Computed values

When Rb2Ba22Si8O39 (space group P4/m) is calculated with r²SCAN, the volume is 17 Å3/atom. We ran r²SCAN on the (01-15) surface of Ni3Ga3Al (space group R3m) and found that its non-dissociative H2 adsorption energy with the r2SCAN functional is -0.25 eV. We ran r²SCAN on the (001) surface of ordered Sr0.5Ca0.5O2H (space group P21/m) and found that its ionisation energy is 3.8 eV. When H in an interstitial position in gahnite (zinc aluminate) is calculated with r²SCAN, the difference in total cell magnetic moment (with minus without one interstitial H atom) is 1 μ_B. When Sr6LaCuNi4Te4O24 (space group P-1) is calculated with r²SCAN+U, the crystal density is 6.14 g/cc and the energy relative to competing phases is 41 meV atom⁻¹. When the (100) surface of WO3 (tungsten trioxide) (space group P21/c) (on: cation, u: W 0) is calculated with r²SCAN+U with 0 eV on W, the H2O adsorption energy (ΔE_ads) at a cationic metal or metalloid center is -0.95 eV, the NH3 adsorption energy (ΔE_ads) at a cationic metal or metalloid center is -1.31 eV and the ΔΔE_ads(H2O − NH3) at a metal/metalloid ion site is 0.36 eV. We ran r²SCAN on CaZnHf2O6 (space group R-3) and found that its magnetization M is 0.0 μB per atom. We ran the study of adsorption in HSE06+D4 (starting from r²SCAN's structures) on the (110) surface of Cu2Sc2O5 (space group Pna21) and found that its E_ads of OH (HSE06+D4) is 0.37 eV.